Compound & Space group & Case & Functional & Remark & Result & measured \\
\hline
Ag2TaNbO6 & R-3 & - & SevenNet-l3i5 (machine-learned potential) & - & bulk modulus 167 GPa & - \\
NaAlTe2 & I4/mcm & -0.5% biaxial strain in the (001) plane & PBEsol & - & strain normal to the (001) plane 0.145 % & - \\
TaNbO4 & Cmmm & - & MACE-MPA-0 (machine-learned potential) & without LO-TO splitting & highest zone-center phonon frequency 619 cm⁻¹ & - \\
wurtzite ZnS & P6_3mc & - & HSE06@PBE & - & theoretical band gap 3.21 eV & band gap 3.91 eV (2H, 2 K, gap at Gamma) \\
LuSmIn2 & Fm-3m & - & PBE & not the ground state & density 8.374 g/cm³; mean distance to the nearest neighbour 3.294 Å; lattice constant a 7.607 Å; mean distance from the Sm site to its 8 nearest neighbours 3.294 Å & - \\
TiSi4C5 & R3m & - & GFN1-xTB (tight binding) & - & volume 11.3 Å³ per atom & - \\
Y2Sc2InN5 & R3m & - & r2SCAN & - & hole mass (harmonic mean over directions) 0.433 m_e & - \\
CoPtNi & P3m1 & - & PBE & - & net magnetic moment 0.92 μB per atom & - \\
WTaSeTe3 & P3m1 & - & r2SCAN & - & density of states within about 0.2 eV of the Fermi level 0.526 states/eV per atom & - \\
MnCl2 & R-3m & on the lattice of NiCl2 & LDA (VWN) & - & largest spin moment on one atom 4.394 μB & - \\
WTe2 & - & atomically thin sheet, +2% in-plane biaxial strain & PBEsol & - & energy relative to the unstrained cell 9.261 meV/atom; mean in-plane stress, positive in tension 2.071 N/m & - \\
Y2Sc3InN6 & P3m1 & - & SevenNet-l3i5 (machine-learned potential) & - & volume 12.9 Å³ per atom & - \\